crystal	system	functional	remark	result
a free-standing (011) film of 3 cation layers cut from polar orthorhombic (Pca21) HfO2	polar axis c, bare, faces named by its polarization as cut	r2SCAN+rVV10	this method missed its lab check; the film left that phase as it relaxed, and what it became depends on the search	deviation of the cation interplanar spacing d_1,2 from its bulk value (planes indexed from the surface with positive polarization charge) -0.6 %; deviation of the cation interplanar spacing d_2,3 from its bulk value (planes indexed from the surface with positive polarization charge) -12.3 %
a free-standing (001) film of 6 cation layers cut from polar orthorhombic (Pca21) Hf0.5Zr0.5O2	polar axis c, Hf and Zr in alternate planes, in-plane lattice relaxed, with areas as cut, bare, faces named by its polarization as cut	r2SCAN+rVV10	this method missed its lab check; the film left that phase as it relaxed, and what it became depends on the search	deviation of the cation interplanar spacing d_1,2 from its bulk value (planes indexed from the surface with positive polarization charge) -4.0 %; deviation of the cation interplanar spacing d_2,3 from its bulk value (planes indexed from the surface with positive polarization charge) 12.8 %; deviation of the cation interplanar spacing d_3,4 from its bulk value (planes indexed from the surface with positive polarization charge) -4.6 %; deviation of the cation interplanar spacing d_4,5 from its bulk value (planes indexed from the surface with positive polarization charge) 12.8 %; deviation of the cation interplanar spacing d_5,6 from its bulk value (planes indexed from the surface with positive polarization charge) -4.1 %
antipolar o-ZrO<sub>2</sub> (011) film (Pbca, freestanding, 5 cation layers thick)	10.1 x 5.3 x 5.1 Å reference cell for hkl, uncovered surfaces	r2SCAN+rVV10	this method missed its lab check	interlayer relaxation between cation layers 1 and 2 relative to the bulk (numbered from the surface, averaged over both faces) -9.7 %; interlayer relaxation between cation layers 2 and 3 relative to the bulk (numbered from the surface, averaged over both faces) 4.5 %